Simulation summary

Hf$_2$Co$_2$Au (P4/mbm), (100) slab, d$_{slab}$ = 10.4 Å | r2SCAN+rVV10 | work function: 3.94 eV
Mg$_3$TaPd$_4$ (P4/mmm), (110) slab, d$_{slab}$ = 8.3 Å | GGA-PBEsol | work function: 4.18 eV
germanium phosphide, Se at the P position (SeP) in a sheet, site fraction 1/24 | GGA-PBEsol (remark: doubtful) | work function: 4.41 eV
AuSn4 (I41/a), (110) surface, 6.6 Å film | BEEF-vdW | work function: 4.37 eV
La$_2$Pd$_2$Ge (P4/mbm), (101) slab, d$_{slab}$ = 10.6 Å | rev-vdW-DF2 | work function: 3.28 eV
Mg$_4$Rh$_5$Ge (P4/mmm), (110) slab, d$_{slab}$ = 4.3 Å | GGA-PBEsol | work function: 4.07 eV
dititanium carbide (Pnma), (100) slab, d$_{slab}$ = 5.0 Å | r²SCAN | work function: 2.81 eV
Y$_5$Bi$_4$S (I4/m), (110) slab, d$_{slab}$ = 13.6 Å | HSE | work function: 3.74 eV
MgLaAgSi$_2$ (I$\bar{4}$m2), (100) slab, d$_{slab}$ = 6.4 Å | PBEsol+D3 | work function: 3.91 eV
Au2SnBi2 (P21/m), (010) surface, 6.5 Å film | r²SCAN | work function: 4.17 eV
molybdenum disilicide, (101)-oriented film, ~12 Å thick, outermost Si replaced by Ge | GGA-PBEsol | work function: 4.90 eV
GeSiC (Cm), (010) slab, d$_{slab}$ = 9.9 Å | optB88-vdW (remark: doubtful: the cells may differ in a second way, such as a distortion that only some of them made, so their differences needn't come from the stated change) | work function: 4.90 eV
SrAgAl$_2$Si (Imm2), (010) slab, d$_{slab}$ = 4.4 Å | HSE12s | work function: 3.42 eV
MgHf2Zr (P4mm), (110) surface, 4.4 Å film | rev-vdW-DF2 | work function: 3.83 eV
Ca4Pd2N (I4/mmm), (100) surface, 11.7 Å film | GGA-PBEsol | work function: 2.80 eV
HfCo$_2$Al$_5$ (I4/mmm), (100) slab, d$_{slab}$ = 7.9 Å | GGA-PBEsol | work function: 4.53 eV
Au$_2$GeBi$_2$ (P$\bar{1}$), (110) slab, d$_{slab}$ = 7.7 Å | HSE | work function: 3.97 eV
Cr8Ru (I4/mmm), (110) surface, 12.1 Å film | HSE | work function: 4.93 eV
HfMoGe (Pnma), (001) slab, d$_{slab}$ = 12.4 Å | rev-vdW-DF2 | work function: 4.45 eV
Rh$_2$ZnGe (Fm$\bar{3}$m), (110) slab, d$_{slab}$ = 10.6 Å | HSE | work function: 4.79 eV
LaPdGaAl (R3m), (11$\bar{2}$0) slab, d$_{slab}$ = 4.2 Å | GGA-PBEsol | work function: 3.88 eV
Hf$_6$Sb$_2$As, (10$\bar{1}$0)-oriented film, thickness ≈ 13 Å, indices referred to the ordered cell, Ti substituted for the outermost Hf | r²SCAN (remark: doubtful) | work function: 3.79 eV
LiUN$_2$ (I4$_1$/amd), (001) slab, d$_{slab}$ = 11.0 Å | PBEsol+D3(BJ) | work function: 1.84 eV
Ta$_2$CSb$_2$ (R$\bar{3}$m), freestanding sheet, 1 ML | DFT-LDA (remark: doubtful) | work function: 4.66 eV